Calculated properties

V-substituted Hf0.5Zr0.5O2 in the antipolar orthorhombic Pbca structure with 12.5% dopant and 3.12% compensating vacancies, both on the cation sublattice, stress-free, one quasi-random Zr14Hf13V4O64 cell by r2SCAN+rVV10 → mean V charge state from Bader partitioning, positive for electron loss 2.32 e, mean Hf charge state from Bader partitioning, positive for electron loss 2.73 e, mean Zr charge state from Bader partitioning, positive for electron loss 2.68 e, mean O charge state from Bader partitioning, positive for electron loss -1.29 e